Calculated properties

1. α-quartz silicon(IV) oxide, complex of a fluorine substitutional on oxygen and a fluorine substitutional on oxygen, charge +1, spin 1/2, about C1 symmetry, nucleus: O with 2 Si at 1.59 to 1.63 Å, 1.59 Å from the atom with the most spin, the higher in isotropic coupling's size of 2 such: HSE06 hybrid DFT (remark: this charge is never the stable one) net p spin on the atom (in its PAW sphere) 0.063 electrons